The reaction Ru(tmm)(CO)3 → Ru(tmm)(CO)2* + CO (Ru(tmm)(CO)3 = tricarbonyl(trimethylenemethane)ruthenium) at a full inhibitor layer of (dimethylamino)dimethyl(octyl)silane (bound by SiMe2(nOct)(NMe2) + H* → SiC10H23* + C2H7N; 2.8 per nm²) on amorphous SiO2 with 4.1 OH/nm² (1.45 nm² cell) was studied in optB88-vdW//r2SCAN+rVV10 (remark: not checked against measurements; from a constrained structure, not a true saddle; one patch of a glass that a learned potential made; the slab has a lower form), where its ETS − E(separated reactants) equals 3.45 eV, its surface reaction barrier starting from the adsorbed state equals 4.50 eV and its transition-state destabilization by the inhibitor (positive if raised), inhibited minus uninhibited surface at their respective best sites equals 2.74 eV.

The reaction [C3H4F3S]* + Hf(NMe2)4 → NMe2* + [C3H4F3S]Hf(NMe2)3 (Hf(NMe2)4 = tetrakis(dimethylamido)hafnium) at a full inhibitor layer of CF3C2H4SH (bound by CF3C2H4SH + OH* → C3H4SF3* + H2O; 3.3 per nm²) on amorphous HfO2 with 6.7 OH/nm² (1.19 nm² cell) was studied in ωB97M-V//r2SCAN+rVV10 (remark: not checked against measurements; from a constrained structure, not a true saddle; one patch of a glass that a learned potential made), where its ETS − E(separated reactants) equals 0.45 eV and its surface reaction barrier starting from the adsorbed state equals 1.34 eV.

Within r2SCAN+rVV10, the reaction Ru(cymene)(chd) → Ru(chd)* + cymene* (Ru(cymene)(chd) = (1,3-cyclohexadiene)(p-cymene)ruthenium) at a full inhibitor layer of acetic acid (bound by AcOH → C2H3O2* + ½ H2; 5.6 per nm²), less one molecule per cell, on clean (100) surface of TiN (1.78 nm² cell) (remark: not checked against measurements; from a constrained structure, not a true saddle) is found to have an ETS − E(separated reactants) of 3.98 eV, a surface reaction barrier starting from the adsorbed state of 5.08 eV and a transition-state destabilization by the inhibitor (positive if raised), inhibited minus uninhibited surface at their respective best sites of 4.16 eV.

Within optB88-vdW//r2SCAN+rVV10, the reaction [C4H11O3Si]H* + MoO2Cl2 → [C4H11O3Si]MoO2Cl* + HCl at a full inhibitor layer of butyltrihydroxysilane (bound by Si(nBu)(OH)3 → SiC4H11O3* + ½ H2; 5.2 per nm²) on clean Mo(110) surface (1.54 nm² cell) (remark: not checked against measurements; from a constrained structure, not a true saddle; the reference layer relaxed to a lower form; the top may be a constrained point on the way into the layer) is found to have an ETS − E(separated reactants) of 0.53 eV.

The reaction [C6H5N]H* + MoO2(acac)2 → [C6H5N]MoO2(acac)* + Hacac (MoO2(acac)2 = bis(acetylacetonato)dioxomolybdenum) at a full inhibitor layer of aniline (bound by aniline + OH* → C6H6N* + H2O; 4.5 per nm²) on amorphous Al2O3 with 7.2 OH/nm² (1.11 nm² cell) was studied in optB88-vdW//r2SCAN+rVV10 (remark: not checked against measurements; from a constrained structure, not a true saddle; one patch of a glass that a learned potential made; the slab has a lower form), where its ETS − E(separated reactants) equals 3.70 eV.

The reaction MoCl5 → MoCl4* + Cl* at a full inhibitor layer of (3-aminopropyl)triethoxysilane (bound by APTES → SiC7H18NO2* + C2H5O*; 1.3 per nm²) on clean W(110) surface (1.48 nm² cell) was studied in r2SCAN+rVV10 (remark: not checked against measurements; from a constrained structure, not a true saddle; the reference layer relaxed to a lower form), where its ETS − E(separated reactants) equals -4.65 eV and its transition-state destabilization by the inhibitor (positive if raised), inhibited minus uninhibited surface at their respective best sites equals 2.11 eV.

The reaction HfCl4 → HfCl3* + Cl* at a full inhibitor layer of (dimethylamino)trimethylsilane (bound by SiMe3(NMe2) → SiC5H14N* + ½ H2; 2.2 per nm²), less one molecule per cell, on clean Ru(10-10) surface (0.92 nm² cell) was studied in optB88-vdW//r2SCAN+rVV10 (remark: not checked against measurements; its electronic state is in doubt; r2SCAN+rVV10's magnetism here may be an artefact), where its ETS − E(separated reactants) equals -2.97 eV, its surface reaction barrier starting from the adsorbed state equals 0.21 eV, its transition-state destabilization by the inhibitor (positive if raised), inhibited minus uninhibited surface at their respective best sites equals 0.64 eV and its ΔEr for forming the adsorbed products from the non-interacting reactants equals -3.18 eV.

Within rev-vdW-DF2//r2SCAN+rVV10, the reaction [C6H5N]H* + Ru(EtCp)2 → [C6H5N]Ru(EtCp)* + EtCpH (Ru(EtCp)2 = bis(ethylcyclopentadienyl)ruthenium) at a full inhibitor layer of aniline (bound by aniline + OH* → C6H6N* + H2O; 4.3 per nm²) on amorphous InGaZnO4 with 6.9 OH/nm² (1.16 nm² cell) (remark: not checked against measurements; from a constrained structure, not a true saddle; its electronic state is in doubt; one patch of a glass that a learned potential made; the slab has a lower form) is found to have an ETS − E(separated reactants) of 5.52 eV and a surface reaction barrier starting from the adsorbed state of 6.19 eV.

The reaction Ru(tmm)(CO)3 → Ru(tmm)(CO)2* + CO (Ru(tmm)(CO)3 = tricarbonyl(trimethylenemethane)ruthenium) at a full inhibitor layer of 3-hexyne (bound by hexyne + H* → C6H11*; 2.7 per nm²), less one molecule per cell, on a-WO3 with 4.1 OH/nm² (W native oxide model) (1.46 nm² cell) was studied in HSE06-D3(BJ)//r2SCAN+rVV10 (remark: not checked against measurements; from a constrained structure, not a true saddle; one patch of a glass that a learned potential made), where its ETS − E(separated reactants) equals 1.44 eV, its surface reaction barrier starting from the adsorbed state equals 2.18 eV and its transition-state destabilization by the inhibitor (positive if raised), inhibited minus uninhibited surface at their respective best sites equals 0.39 eV.

The reaction O-H* + MoCl5 → O-MoCl4* + HCl at a full inhibitor layer of (dimethylamino)trimethylsilane (bound by SiMe3(NMe2) + H* → SiC3H9* + C2H7N; 2.7 per nm²) on Mo native oxide, modeled as a-MoO3 with 4.1 OH/nm² (1.46 nm² cell) was studied in optB88-vdW//r2SCAN+rVV10 (remark: not checked against measurements; a surface atom is drawn up, over an unknown barrier; from a constrained structure, not a true saddle; may be too low, as electrons probably enter the slab's coarsely sampled conduction band; one patch of a glass that a learned potential made; the true top may be higher), where its ETS − E(separated reactants) equals -0.46 eV, its surface reaction barrier starting from the adsorbed state equals 0.40 eV and its transition-state destabilization by the inhibitor (positive if raised), inhibited minus uninhibited surface at their respective best sites equals -0.02 eV.

The reaction HfCl4 → HfCl3* + Cl* at a full inhibitor layer of (dimethylamino)trimethylsilane (bound by SiMe3(NMe2) + H* → SiC3H9* + C2H7N; 2.8 per nm²), less one molecule per cell, on wurtzite-phase ZnO(0001) hydroxylated to a coverage of 5.6 bridge-bonded OH per nm² (1.44 nm² cell) was studied in HSE06-D3(BJ)//r2SCAN+rVV10 (remark: not checked against measurements; the polar slab has an unscreened field), where its ETS − E(separated reactants) equals -3.38 eV, its surface reaction barrier starting from the adsorbed state equals 0.52 eV and its ΔEr for forming the adsorbed products from the non-interacting reactants equals -3.50 eV.

Within rev-vdW-DF2//r2SCAN+rVV10, the reaction [C4H7O2]* + HfCl4 → Cl* + [C4H7O2]HfCl3* at a full inhibitor layer of butanoic acid (bound by nPrCOOH → C4H7O2* + ½ H2; 6.1 per nm²), less one molecule per cell, on bare Cu(111) (1.48 nm² cell) (remark: not checked against measurements; the top may be a constrained point on the way into the layer) is found to have an ETS − E(separated reactants) of 0.82 eV.

The reaction Ru(tmm)(CO)3 → Ru(tmm)(CO)2* + CO (Ru(tmm)(CO)3 = tricarbonyl(trimethylenemethane)ruthenium) at a full inhibitor layer of pinacolborane (bound by HBpin + H* → BC6H12O2* + H2; 1.7 per nm²), less one molecule per cell, on non-crystalline Si3N4 with 4.3 surface NH2 and 4.3 surface NH per square nanometer (1.16 nm² cell) was studied in optB88-vdW//r2SCAN+rVV10 (remark: not checked against measurements; an unconfirmed saddle; its edge-sharing tetrahedra may be unusually reactive; one patch of a glass that a learned potential made; the slab has a lower form), where its ETS − E(separated reactants) equals 0.60 eV, its surface reaction barrier starting from the adsorbed state equals 1.57 eV and its transition-state destabilization by the inhibitor (positive if raised), inhibited minus uninhibited surface at their respective best sites equals -0.11 eV.

Within optB88-vdW//r2SCAN+rVV10, the reaction O-H* + Ru(EtCp)2 → O-Ru(EtCp)* + EtCpH (Ru(EtCp)2 = bis(ethylcyclopentadienyl)ruthenium) at a full inhibitor layer of (dimethylamino)trimethylsilane (bound by SiMe3(NMe2) + H* → SiC3H9* + C2H7N; 2.3 per nm²) on hydroxylated rutile SnO2 (110) slab with 4.7 terminal OH/nm² and 4.7 bridging OH/nm² (1.29 nm² cell) (remark: not checked against measurements; from a constrained structure, not a true saddle; its electronic state is in doubt; sensitive to the slab's thickness) is found to have an ETS − E(separated reactants) of 4.95 eV, a surface reaction barrier starting from the adsorbed state of 5.64 eV and a transition-state destabilization by the inhibitor (positive if raised), inhibited minus uninhibited surface at their respective best sites of 4.11 eV.

Within optB88-vdW//r2SCAN+rVV10, the reaction Hf(NMe2)4 → C8H23HfN4* + H* (by C-H scission; Hf(NMe2)4 = tetrakis(dimethylamido)hafnium) at a full inhibitor layer of aniline (bound by aniline → aniline*; 1.3 per nm²), less one molecule per cell, on bare Ir(111) (1.59 nm² cell) (remark: not checked against measurements) is found to have an ETS − E(separated reactants) of -1.86 eV, a surface reaction barrier starting from the adsorbed state of 0.64 eV, a transition-state destabilization by the inhibitor (positive if raised), inhibited minus uninhibited surface at their respective best sites of 0.63 eV and a ΔEr for forming the adsorbed products from the non-interacting reactants of -2.74 eV.

Within rev-vdW-DF2//r2SCAN+rVV10, the reaction C3H9Si* + H2O → C3H10OSi + H* at a full inhibitor layer of (dimethylamino)trimethylsilane (bound by SiMe3(NMe2) + H* → SiC3H9* + C2H7N; 2.8 per nm²) on wurtzite CoO(0001) with 5.7 bridging OH per nm² (a model of native cobalt oxide) (1.40 nm² cell) (remark: r2SCAN+rVV10 missed its lab check on layers' densities and losses; a higher saddle may lie on the way; a lower path may exist; the saddle covers only part of the step; this method nearly closes the oxide's gap) is found to have an ETS − E(separated reactants) of 0.75 eV.

The reaction Ru(tmm)(CO)3 → RuC7H6O3* (in which the surface's O-H bond parts; Ru(tmm)(CO)3 = tricarbonyl(trimethylenemethane)ruthenium) at a full inhibitor layer of aniline (bound by aniline + OH* → C6H6N* + H2O; 3.3 per nm²) on hydroxylated (0001) face of hexagonal La2O3 at an areal OH density of 10.0 nm⁻² (1.20 nm² cell) was studied in r2SCAN+rVV10 (remark: not checked against measurements; the inhibitors move aside, over an unknown barrier; the slab has a lower form; the surface has many forms, and lower ones may exist), where its ETS − E(separated reactants) equals 1.13 eV, its surface reaction barrier starting from the adsorbed state equals 1.83 eV and its transition-state destabilization by the inhibitor (positive if raised), inhibited minus uninhibited surface at their respective best sites equals 1.32 eV.

The reaction Si-H* + MoF6 → Si-F* + MoHF5 on Si0.5Ge0.5(100)-(2×1), with one H on each dimer atom (1.22 nm² cell) was studied in rev-vdW-DF2//r2SCAN+rVV10 (remark: r2SCAN+rVV10 missed its lab check on barriers; one random arrangement of the alloy; the path was followed in a higher electronic state), where its ETS − E(separated reactants) equals 0.32 eV.